Simulation summary

Q: What does r²SCAN+rVV10 give for mercury bismuth antimonide (Hg₃Bi₄Sb₂) (space group P1̄)?
A: The G-modulus is 10 GPa and the tensile modulus is 27 GPa.

Task: estimate the DFT-r2SCAN result for C₂OTi₆(110) (space group P4₂/mnm).
Answer: surface energy 2.46 J/m2

Task: estimate the DFT-r2SCAN result for Ca₄FeLiO₁₆Pd₁₀ (space group I4̄2m).
Answer: ΔEf -1.47 eV per atom

Task: estimate the r²SCAN+rVV10 result for a (0001) slab of lanthanum zinc phosphide (LaZn₃P₃) (space group P6₃/mmc) (remark: may be polar).
Answer: surface energy 0.86 J/m2

Q: What does DFT-r2SCAN give for N₄Pa₃Sb (space group P4/mmm)?
A: The density is 10.62 g/cm3, the ΔE vs. competing phases is -91 meV atom⁻¹ and the cohesive energy is 6.97 eV per atom.

Q: What does DFT-r2SCAN give for niobium molybdenum nitride (Nb₃MoN₅) (space group Cm)?
A: The cell volume per atom is 11.1 Å³ per atom.

Q: What does DFT-r2SCAN give for GdZr6ReO16 (space group I422)?
A: The cell volume per atom is 11.2 Å³ per atom.

Q: What does r²SCAN+rVV10 give for the Ba-Pd-Bi compound BaPd₈Bi₂₄ (space group Pm3̄)?
A: The computed electronic band gap is 0.00 eV.

Task: estimate the r²SCANh result for O₄₈Sb₁₆TeW₇ (space group P1).
Answer: density 6.80 g/cm3

Q: What does DFT-r2SCAN give for a (100) slab of Pt-Zn compound Pt₂Zn (space group Pmma)?
A: The E_vac − EF is 4.95 eV.

Q: What does r²SCAN+rVV10 give for GeSi₃ (space group P3̄m1)?
A: The ΔEf is 0.01 eV per atom.

Task: estimate the DFT-r2SCAN result for interstitial H in Li3Ru2IrAl6 (space group P-3m1).
Answer: H–host binding energy for a single guest atom -0.49 eV, V(host + one H atom) − V(host) 3.6 Å³ and change in the cell's net magnetic moment due to a single hydrogen interstitial 0.00 μ_B